First-principles data

[HSE06 hybrid DFT] NaMgNbO4 (space group Imma): computed least direct gap = 4.30 eV
[r2SCAN meta-GGA] VZn3 (space group P4/mmm): density = 7.38 g/cm³, energy above competing phases = -17 meV/atom, cohesive energy = 2.38 eV/atom, states at Fermi level = 0.40 per eV per atom
[HSE06 hybrid DFT] SrLu2GeO6 (space group P21): computed least direct gap = 6.25 eV
[r²SCAN+D4] (POCl3)(Cl2) (space group Cm): formation energy = -0.9 eV per atom
[derived from the RPA on formation and cohesion (on PBEsol's orbitals)] NaNbN2 (space group P6_3/mmc): formation energy per N atom by the RPA = -1.60 eV
[DFT (PBE)] NaF (space group P6_3/mmc): formation energy = -2.7 eV per atom; vs experiment: NaF (rock salt, Fm-3m): formation enthalpy = -136 kcal/mol
[r²SCAN+rVV10] KCu5S3 (space group P2/m): density = 4.88 g/cm³, energy above competing phases = 18 meV/atom, cohesive energy = 3.87 eV/atom
[r2SCAN meta-GGA] V3Mo2GaC4 (space group P-6m2), NSP calculation: density = 7.20 g/cm³, cohesive energy = 6.21 eV/atom, states at Fermi level = 0.534 per eV per atom
[r2SCAN meta-GGA] Cd3AsI3 (space group Amm2): magnetic moment = 0.0 μB per atom
[r2SCAN meta-GGA] NaCuMg3Se4 (space group Pmm2): formation energy = -1.2 eV per atom
[r2SCAN meta-GGA] EuGaGe (space group P6_3/mmc): magnetic moment = 0.0 μB per atom
[r2SCAN meta-GGA] Ti8Mo3Rh5 (space group Pm-3m): volume = 15 Å³ per atom
[r2SCAN meta-GGA] ScFeRu2 (space group Fm-3m): formation energy = -0.2 eV per atom
[r2SCAN meta-GGA] ThPdSn (space group F-43m): computed least direct gap = 0.66 eV
[r²SCAN+U] NaMo2O2(PO4)(P2O7) (space group P-1) (remark: the magnetic order is undecided): magnetic moment = 0.0 μB per atom
[DFT (PBE)] ZrB (space group R-3m): magnetic moment = 0.0 μB per atom
[r2SCAN meta-GGA] K2Tl4(CO3)3 (space group Cm): formation energy = -1.4 eV per atom
[the Bethe-Salpeter equation (on r²SCAN's bands)] Li4Ba3Ti2N6 (space group C2/m): binding energy of the lowest singlet exciton by the Bethe-Salpeter equation = 0.195 eV, height of the first bright exciton above the lowest singlet = 52 meV, separation of the lowest singlet from the first that isn't dark = 52 meV, height of the lowest singlet exciton above the lowest triplet = 9.6 meV
[r2SCAN meta-GGA] CeIr2Al5 (space group Immm): formation energy = -0.8 eV per atom
[r²SCAN+rVV10] ordered Ga0.5Al0.5Cl2 (space group Pnna): density = 2.52 g/cm³, energy above competing phases = 30 meV/atom, cohesive energy = 3.53 eV/atom
[r²SCAN+rVV10] V2O5 (space group P2_1/m): shear modulus = 29 GPa, Young's modulus = 74 GPa
[r²SCAN+rVV10] Ho2TeS2 (space group Immm) (remark: 4f moments left out): magnetic moment = 0.0 μB per atom
[DFT (PBE)] Ti3B2N2 (space group R-3m): density = 5.01 g/cm³, energy above competing phases = 31 meV/atom, cohesive energy = 6.96 eV/atom, states at Fermi level = 0.25 per eV per atom
[r2SCAN meta-GGA] MnThN3 (space group Pm-3m): formation energy = -0.9 eV per atom